First-principles data

At the r2SCAN+rVV10 level, bis(ethylcyclopentadienyl)ruthenium adsorbed on a full inhibitor layer of hexamethyldisilazane (bound by SiMe3(NHSiMe3) → Si2C6H18N* + ½ H2; 1.9 per nm²) on clean Ru(0001) (1.57 nm² supercell) (remark: not checked against measurements) shows a molecular adsorption energy (negative if bound) of -0.71 eV.
At the DFT-PBEsol level, random substitution of aluminum by copper in intermetallic IrAl (space group Pm-3m, #221) (defect-to-lattice-site ratio 2.8:100, corresponding to 6% of the aluminum positions) shows a density of 13.8 g/cm³ and a volume change from the perfect crystal with as many sites (uncertain by 0.5 points or more) of -0.4 %.
At the r2SCAN+rVV10 level, one NH3 molecule in reduced-density amorphous SiO₂ (lowest-energy interstitial site of one cell, centre 2.32 Å from the nearest pristine host atom, shortest contact with the host H···O 1.94 Å, static configuration) (remark: the glass is a bond-switching model) shows a Bader charge of the molecule of 0.07 e, a longest bond length in the molecule of 1.025 Å, a largest displacement of an atom of the glass of 0.29 Å and a strain energy of the glass of 1.11 eV.
At the DFT-r2SCAN level, a Ga atom (bonded to 4 O; to 5 O without the defect; 2.17 Å from the defect) at an O vacancy holding one H (charge +1; as H on metal; the missing O was bonded to 3 Ga; nearest metals Ga at 1.9 Å, Ga at 2.2 Å, Ga at 2.3 Å, Ga at 3.3 Å and Ga at 3.7 Å) in Ga₂O₃ in the amorphous phase (remark: not checked against measurements; a learned potential made the glass; without the cell's charged background, about 0.2 eV higher per unit of positive charge; with the core hole its sign may differ) shows an initial-state Ga 1s binding-energy shift (relative to its element's mean in the defect-free film) of 0.92 eV and an initial-state Ga 1s binding-energy shift (relative to the same atom without the defect) of 0.39 eV.